{"formula": "Ga3AlP4", "sg": "P-43m, cubic", "case": "point defect Ba_Ga, alloy with an ordered atomic arrangement", "xc": "r2SCAN with HSE06 band edges", "remark": "this method missed its lab check on levels", "zero-phonon line for electron capture in charge state 0 [eV]": 1.20, "Franck–Condon relaxation energy on electron trapping by the 0 charge state [eV]": 0.27, "average vibrational quantum for electron capture by a centre of charge 0 [meV]": 22, "classical electron capture barrier for charge state 0 [eV]": 0.78, "PL FWHM (300 K, electron capture, initial charge 0) [eV]": 0.29}
{"formula": "zinc-blende gallium(III) phosphide", "case": "point defect Re_Ga", "xc": "hybrid DFT (HSE06)", "zero-phonon transition energy for hole capture by the q = -1 defect [eV]": 1.74, "d_FC (hole capture, initial charge state -1) [eV]": 0.26, "average phonon energy ⟨ħω⟩ for hole trapping at a defect of charge -1 [meV]": 30, "Huang–Rhys factor (lower bound) for hole capture in the -1 charge state": 8.5, "classical NMP hole-capture barrier (initial charge state -1) [eV]": 2.12, "E_em (radiative h⁺ capture, initial charge -1) [eV]": 1.48}
{"formula": "Al4Sb3As", "sg": "P-43m, cubic", "case": "point defect Cl_i, alloy with an ordered atomic arrangement", "xc": "r2SCAN+rVV10 with HSE06 band edges", "remark": "a lower state may be missing", "zero-phonon line for electron capture in charge state 0 [eV]": 1.10, "Franck–Condon relaxation energy on electron trapping by the 0 charge state [eV]": 1.24}
{"formula": "Zn4SeS3", "sg": "P-43m, cubic", "case": "point defect Ce_Zn, alloy with an ordered atomic arrangement", "xc": "r2SCAN with HSE06 band edges", "remark": "not checked against measurements", "zero-phonon transition energy for hole capture by the q = 0 defect [eV]": 2.80, "d_FC (hole capture, initial charge state 0) [eV]": 0.38, "average phonon energy ⟨ħω⟩ for hole trapping at a defect of charge 0 [meV]": 29, "Huang–Rhys factor (lower bound) for hole capture in the 0 charge state": 13.2, "classical NMP hole-capture barrier (initial charge state 0) [eV]": 3.85, "luminescence band width at 300 K for capture of a hole by the defect with charge 0 [eV]": 0.35}